* BaPd2SbBi (Pmm2), +2.4% biaxial strain in the (001) plane: SevenNet-0 (machine-learned potential) elastic strain energy 6.532 meV/atom, average of the two in-plane principal stresses (tension taken as positive) 1.749 GPa
* Li4AgInGe2 (R-3m): PBEsol density of states within about 0.2 eV of the Fermi energy 0.317 states/eV per atom